crystal, symmetry, system, theory, remark, result
gas-phase reaction Si(CH3)3(OH) → Si(CH2)(CH3)2(OH) + H, -, -, a collision-limit estimate on PBE0-D3(BJ) with Lindemann falloff, not checked against measurements, "upper bound on the rate constant as log10(k/s⁻¹), 300 °C, 100 Pa N2 -20.2"
Si(111):H (1 H per top Si), -, "etch step (*Si)3Si• + SF4(g) → (*Si)3SiF + SF3(g) (the dangling bond taking F from SF4), in-plane cell area of 1.15 nm²", HSE06-D3(BJ)//r2SCAN+rVV10 with a ωB97M-V cluster correction, not checked against measurements; a structure isn't fully relaxed, ΔE_rxn with reactants and products at infinite separation -1.71 eV
wurtzite-type Al0.83Sc0.17N with lutetium substituted on 12.5% of the cation sites, -, "fully relaxed, single Al34Sc8Lu6N48 SQS", r2SCAN+rVV10, the same calculation in HSE06 missed its lab check, calculated bandgap (counting any defect levels) 3.88 eV
"single Cu vacancy on CuAl(20-1) (C2/m phase, Al/Cu termination)", -, "ideal cut, cell with β = 125°", r²SCAN, "not checked against measurements; a lower form of the defect may exist; another, rearranged cut of this plane is lower; this ideal face wouldn't be stable in equilibrium", ΔEf^eff vs. stoichiometric bulk at 300 °C 0.29 eV
"hydroxylated α-Al2O3(0001), with 15.3 bridging OH per nm²", -, "band of the rock of CH3 bonded to N (the 3rd highest in wavenumber of 3 such; 2 modes per cell) at the reacting site after the step O-H* + SiMe2(NMe2)2 → O-SiMe2(NMe2)* + HNMe2, 1.4 nm² cell", rev-vdW-DF2, such values missed their lab check in r2SCAN+rVV10; the product may have lower forms, intensity-weighted band centre (harmonic) 1061 cm-1
amorphous In-Ga-Zn-O (In:Ga:Zn = 1:1:2), -, "Zn atom (neighbours O at 2.02, 2.06, 2.11 and 2.16 Å; H at 1.76 Å; nearest metal In at 2.98 Å; 1.76 Å from the defect) at an O vacancy holding two H (charge +1; as two H on metals; the missing O was bonded to 1 In and 3 Zn; nearest metals Zn at 1.8 Å, Zn at 2.1 Å, In at 2.1 Å, Zn at 2.6 Å and Zn at 3.5 Å)", r²SCAN, a learned potential made the glass; this form is never the stable one in HSE06, s-channel spin population in the atom's projector augmented-wave sphere 0.002 electrons; p-projected spin density integrated over the atomic PAW sphere 0.009 electrons; d spin density integrated over the atom's PAW sphere 0.035 electrons
CH3N(C)CHCH adsorbed on the Al/Co-terminated CoAl(110) surface, -, -, rev-vdW-DF2, this method missed its lab check; the program warned about an electronic state, "ΔEf (vs. CH4(g), NH3(g), H2(g)) 3.74 eV"
bare (100) face of Al, -, "recoil ejection of Al from the surface, kick along the outward normal to the Al atom, which has 8 Al-Al bonds to the surface and is outermost, 1.27 nm² cell at 0 K", PBEsol on r2SCAN geometries, the same calculation in r2SCAN missed its lab check on differences between elements' cohesive energies, neutral Al removal energy at frozen geometry 4.42 eV
gaseous trimethoxo(pentamethylcyclopentadienyl)titanium (Ti(C5Me5)(OMe)3), -, "Ti atom (bonded to 3 O and 5 C), free molecule", PBEsol ΔSCF on r2SCAN+rVV10 geometries, "its calibration, in a metal, may not carry over; less sure for a transition metal in a compound", Ti 2p3/2 XPS binding energy on the vacuum scale with single-line experimental calibration 461.24 eV
InGaZnO4 with an amorphous structure, -, "Zn atom (neighbours O at 1.86, 2.01, 2.03 and 2.12 Å; nearest metal Ga at 2.77 Å), no defects, quench #1", r2SCAN ΔSCF, not checked against measurements; a learned potential made the glass, zinc 2p core-level binding energy minus its mean value in the film without defects 0.63 eV
gaseous GaHF, -, name: fluorohydridogallium, binary-encounter-Bethe (BEB) theory on Hartree-Fock orbitals with an ωB97M-V threshold, not checked against measurements, peak total electron-impact ionisation cross-section 4.30 Å²; energy of the electron-impact ionisation cross-section maximum 91 eV
amorphous HfO2 with a surface OH density of 6.7 nm⁻², -, "Si atom (in Cl5Si2; bonded to 3 Cl and Si) of reacted Si2Cl6 (split into Cl5Si2 (on O) and Cl (with no bond to the surface)), adsorbed at a surface density of 0.84 × 10¹⁴ per cm²", r2SCAN on r2SCAN+rVV10 geometries, "one small patch, and a learned potential made the glass; other products may be lower", "ground-state partial charge on Si from Bader analysis 2.01 e; Bader charge of Si with the core hole (hole charge included) 1.35 e; ΔN_Bader of the adsorbate (core-hole state minus ground state, overestimates charge transfer) 0.12"
α-quartz SiO2, P3_221, "F substituting for O paired with F substituting for O, charge +1, spin 1/2, about C1 symmetry, nucleus: O with 2 Si at 1.59 to 1.63 Å, 1.59 Å from the atom with the most spin, the lower in isotropic coupling's size of 2 such", PBEsol on HSE06 geometries, this charge is never the stable one, ¹⁷O hyperfine coupling (Axx + Ayy + Azz)/3 -37.6 MHz; A_dip(¹⁷O) (A∥ = A_iso + 2A_dip) -7.91 MHz; e²qQ/h for ¹⁷O -5.33 MHz; Voronoi spin population of the atom 0.050 electrons
reaction HCl* + O* → OH* + Cl* on Mo/N-terminated β-Mo2N(001), -, -, optB88-vdW//rev-vdW-DF2, "the same calculation in rev-vdW-DF2 missed its lab check; no saddle, as the path falls straight to the products; the top lies below the separated reactants or products", "barrier along the proposed path, relative to the separately adsorbed reactants -0.49 eV"
bare TiN(100), -, "MoO2Cl2 adsorbed on a full inhibitor layer of thiophene (bound by thiophene → C4H3S* + ½ H2; 3.9 per nm²), less one molecule per cell,, 1.78 nm² cell, gas at 10 Pa", transition-state theory on r2SCAN+rVV10, not checked against measurements; its electronic state is in doubt; with estimated vibrations, "lg θeq for molecular adsorption at 400 °C, with no reactions considered 0.0"
the reaction NC(O)O* → CO2* + N* on Cu(111), -, -, rev-vdW-DF2, this method missed its lab check, energy barrier for the surface reaction from the adsorbed initial state 0.51 eV